Calculated properties

O3 adsorbed on the α-cristobalite SiO2 (101) surface with 2.4 OSiMe3 nm⁻² and 2.4 OH nm⁻², coverage 0.61 per nm², reacted: CH3O3 (with CH3 from the surface, on Si), 1 O-O bond opened and 1 O-O bond formed / r²SCAN+rVV10 (remark: not checked against measurements; one of several forms of this termination; other products may be lower) / reactive adsorption energy from the gas (negative if exothermic) -3.06 eV
ZnMe2 adsorbed on Si(100)-(2×1), with one H on each dimer atom, coverage 0.85 per nm², reacted: split into ZnCH3 (on Si) and CH3 (on Si), 1 Zn-C bond opened / HSE06-D3//r²SCAN+rVV10 (remark: not checked against measurements; other products may be lower) / reactive adsorption energy from the gas (negative if exothermic) -0.70 eV